Calculated properties

Formula, Symmetry, Functional, Remark, Formation energy [eV/atom]
cubic ordered Hf₀.₅Zr₀.₅Ir₂, "F-43m, #216", LDA, -, -0.67
NbPtNi4, F-43m, LDA, doubtful: it includes the strain energy of another functional's geometry, -0.39
hexagonal CrRh₂, "P6₃/mmc, #194", PET-OMat-S (machine-learned potential), -, -0.10
cubic PtPS, "P2₁3, #198", r²SCAN+D3(BJ), -, -0.58